Formula & Symmetry & System & Method & Remark & Result \\
\hline
a-InGaZnO (In:Ga:Zn = 1:3:6) & - & O atom (bonded to 1 Ga and 2 Zn at 1.85 to 1.97 Å) (the higher in coupling of 2 such), no defects, quench #6 & HSE06 on r²SCAN geometries & such values missed their lab check; a learned potential made the glass & ¹⁷O quadrupole coupling constant (C_Q) 4.52 MHz \\
bare Ir(111) & - & surface Ir atom (bonded to 9 Ir, and to N of the adsorbate; 0.1 Å above the adsorbate-free surface's top heavy atom; one of 3 alike) beside the adsorbed product of the step Ta(NMe2)5 → Ta(NMe2)4* + NMe2*, coverage 0.98 per nm² & RPBE ΔSCF on r²SCAN+rVV10 geometries & its lab check passed, but had no case like this; the product may have lower forms & Ir 4f7/2 BE (vs. E_F, one-point calibration to experiment) 60.70 eV; ΔE_B(Ir 4f7/2) relative to the substrate line -0.11 eV \\
otherwise H-saturated diamond(001)-2×1 slab & - & reaction B(CH3)3(g) → B(CH3)2* + CH3* (dissociative adsorption) at the two atoms of one dimer (bare C and bare C), cell cross-section 1.01 nm² parallel to the surface & ωB97M-V//r²SCAN+rVV10 with a CCSD(T) cluster correction & not checked against measurements & pre-reaction adsorption energy, negative when bound -0.46 eV; reaction energy from separated reactants to product -2.47 eV \\
O vacancy with added 2 F near the interface of SiO2 on relaxed Si0.25Ge0.75(001) & - & distance from interface 1 into the amorphous SiO2: 0.0 Å & HSE06 & one site in one model; shallow levels aren't counted & equilibrium defect charge state across the full band gap of Si0.25Ge0.75 0.00 e \\
cubic yttrium oxide & Ia-3, No. 206 & Si on the Y site, charge +2, C1 but nearly C2 symmetry, atom: the defect's Si, with 4 O as neighbours & r²SCAN & - & largest principal self-force constant with all other atoms frozen 35.9 eV/Å²; intermediate principal value of the onsite force-constant tensor Φ_ii (all other atoms clamped) 34.0 eV/Å²; lowest eigenvalue of the single-atom Hessian (all other atoms frozen) 31.6 eV/Å² \\
hydroxylated hexagonal La2O3(0001), with 10.0 OH per nm² & - & C atom (in C4H10AlO; bonded to 3 H and C; one of 2 alike) of the adsorbed product of the step O-H* + AlMe2(OiPr) → O-AlMe(OiPr)* + CH4, coverage 0.83 per nm² & r²SCAN ΔSCF on r²SCAN+rVV10 geometries & not checked against measurements; one of several forms of this termination; the surface is metastable, as it has a lower form; the product may have lower forms & initial-state part of the C 1s shift (relative to C bonded to 3 H and C in gaseous AlMe2(OiPr)) -0.41 eV \\
ordered Hf0.5Zr0.5O2 & Pc, No. 7 & pair made of C on the O site and a H interstitial, on the O sublattice with 2 Hf and 2 Zr neighbours, average bond length 2.19 Å, total magnetization 1 μB for q = 0 and 0 μB for q = -1, in a metastable structure at q = 0 & HSE06 + one-dimensional multiphonon theory & one charge is never the lowest (negative U); such values missed their lab check badly, and real capture can be far faster & σ_n (direct multiphonon, 300 K, q = 0) 2.9e-24 cm²; σ_n (direct multiphonon, 450 K, q = 0) 8.6e-23 cm²; electron trapping coefficient at 300 K via direct multiphonon emission, trap charge state 0 prior to capture 2.6e-17 cm³/s; apparent activation energy for thermally activated electron capture, from σ_n(T) near 300 K, capture at charge 0 0.19 eV \\
Ta2C (tantalum hemicarbide) & P-3m1, No. 164 & N interstitial, ground-state configuration, N adjacent to 6 Ta and 2 C & r²SCAN & - & net Bader charge of nitrogen -1.75 e; nitrogen atomic volume V from Bader partitioning 9.2 Å³ \\
amorphous oxide of Ga and Zn in the atomic ratio 2:1 & - & O atom (neighbours Ga at 1.84 Å (which has 4 O), Ga at 1.94 Å (4 O), Zn at 2.08 Å (4 O); 2.67 Å from the defect) at an O vacancy holding two H (charge +1; as H2; the missing O was bonded to 2 Ga and 2 Zn; nearest metals Ga at 2.2 Å, Ga at 2.3 Å, Zn at 2.3 Å, Zn at 2.4 Å and Zn at 3.4 Å) & LAK on r²SCAN geometries & a learned potential made the glass; this form is never the stable one in HSE06 & N_s↑ − N_s↓ in the atom's PAW sphere 0.007 electrons; p spin population ρ_p inside the atom's PAW sphere 0.043 electrons \\
antipolar orthorhombic (Pbca) Hf0.5Zr0.5O2 with Sr on 6.25% of the cation sites and compensating vacancies on 3.12% of the O sites & - & clamped to the polar phase's (111) plane at -2% biaxial strain, in its own lowest orientation, one quasi-random Hf15Zr15Sr2O62 cell & r²SCAN+rVV10 & - & volume per cation site 33.25 Å³; σ_∥ (mean in-plane stress, tensile positive) -5.9 GPa \\
bare Rh(111) & - & gain peak (mostly the umbrella of CH3 bonded to two Rh) in the infrared difference spectrum (after less before, reacting groups only, field normal to the surface, 20 cm-1 line width) of the step OMe* → O* + CH3* (earlier: OMe is adsorbed alone), 1.0 nm² cell & r²SCAN+rVV10 & not checked against measurements; the product may have lower forms & gain in integrated IR intensity per cell, taken as that of one line of matching height 3.2 km/mol \\
bare β-Mo2N(001) & - & ordered monolayer of the amine C4H11N (R-NH2 → RNH2*, R = butyl), 3.69 molecules per nm², 2 per cell & r²SCAN+rVV10 on rev-vdW-DF2 geometries & not checked against measurements; r2SCAN+rVV10's magnetism here may be an artefact & substrate work function before coating 3.80 eV \\